Simulation summary

According to r²SCAN, TaY on amorphous Al2O3 (remark: a learned potential made the glass) has a work function of the parted electrode of 2.93 eV and a unrelaxed work of separation of 3.20 J/m². According to r²SCAN, W3Mn on amorphous Al2O3 (remark: a learned potential made the glass) has a work function of the parted electrode of 4.17 eV and a unrelaxed work of separation of 2.53 J/m². According to r²SCAN, Sr3Au on amorphous ZrO2 (remark: a learned potential made the glass) has a work function of the parted electrode of 2.60 eV. At the r²SCAN level, AlTa on amorphous ZrO2 (remark: a learned potential made the glass) shows a work function of the parted electrode of 4.18 eV and a unrelaxed work of separation of 2.38 J/m². According to r²SCAN, Mn3Ru on amorphous HfSiO4 (remark: a learned potential made the glass) has a work function of the parted electrode of 4.30 eV and a unrelaxed work of separation of 1.46 J/m². According to r²SCAN, Be on amorphous HfO2 (remark: a learned potential made the glass) has a work function of the parted electrode of 4.13 eV and a unrelaxed work of separation of 3.29 J/m². According to r²SCAN, Ba3Zr on amorphous ZrO2 (remark: a learned potential made the glass) has a work function of the parted electrode of 2.41 eV. At the r²SCAN level, AlAu on amorphous HfO2 (remark: a learned potential made the glass) shows a work function of the parted electrode of 4.35 eV and a unrelaxed work of separation of 1.90 J/m².